| Compound | Symmetry | Method | Remark | C44 [GPa] | Poisson's ratio from the Hill-averaged bulk and shear moduli | Aggregate compressional wave velocity VP [km/s] | Transverse acoustic velocity vT in polycrystalline form [km/s] | Debye temperature (elastic) [K] |
|---|---|---|---|---|---|---|---|---|
| HfNi4S4 | I-42m | SevenNet-l3i5 (machine-learned potential) | - | 7.86 | 0.421 | 4.367 | 1.609 | 213.6 |
| WCo2Al3 | P4/mmm | SevenNet-0 (machine-learned potential) | doubtful: it relaxed to a cell whose proportions differ from the given one's by over 8% | 97.51 | 0.375 | 5.890 | 2.631 | 376.0 |
| Ta4Pd | I4/m | PET-OMat-S (machine-learned potential) | - | 65.42 | 0.374 | 4.116 | 1.845 | 237.8 |
| B2AsBi | R3m | PBEsol | - | 73.73 | 0.185 | 5.316 | 3.304 | 423.2 |